We ran r2SCAN+rVV10 on Lu2S3 (space group R-3m, rhombohedral) (-1% biaxial strain parallel to (0001)) and found that its calculated minimum direct band gap is 2.967 eV.
When AlGaIn6P8 (space group Amm2, orthorhombic) is calculated with HSE06, the calculated minimum direct band gap is 1.807 eV.